First-principles data

Σ27 (115)[1-10] symmetric tilt GB in fcc Cu containing F, occupying Cu lattice sites, 3.01 solutes per nm²
functional: DFT (r2SCAN)
remark: may depend on the cell's size; the solute changed the boundary's structure
shortest F-Cu distance: 2.03 Å
shortest F-F distance: 2.53 Å
Bader charge of the F solute: -0.74 e
expansion normal to the boundary, relative to the clean one: -0.02 Å